NaTl-type LiAl was studied in DFT (PBEsol), where its average volume per atom equals 15.7 Å³/atom.

SrCaZr2O6 (Imm2) was studied in DFT (PBE), where its average volume per atom equals 13.9 Å³/atom.

the hafnium cobalt nickel silicide HfCoNiSi2 (I-4m2) (+0.5% uniaxial strain along [110]) was studied in PET-OMat-S (machine-learned potential), where its average volume per atom equals 13.5 Å³/atom.

Within PBE+D3(BJ), AlBAs2 (P-6m2) is found to have an average volume per atom of 20.9 Å³/atom.

Within optB88-vdW, ZrSSe (P3m1) is found to have an average volume per atom of 24.4 Å³/atom.

Within GFN1-xTB (tight binding), ordered In0.5Ga0.5P (Pmn2_1) is found to have an average volume per atom of 24.0 Å³/atom.

Within PET-OMAD-S (machine-learned potential), MgLa6Ga intermetallic (P4/mmm) is found to have an average volume per atom of 30.1 Å³/atom.

Within DFT (r2SCAN), ordered Hf0.5Zr0.5SiO4 (C222) is found to have an average volume per atom of 11.3 Å³/atom.